DFT results

According to HSE06, Rb3PbSn2Cl9 (P-3m1) has a calculated band gap of 1.67 eV.